vdW-DF3-opt1 gives a (010) slab of Ru3Ga2Al (~13 Å slab cut parallel to {110} of the cubic parent structure, with Ge occupying the outermost Ga sites) an E_vac − EF of 4.91 eV.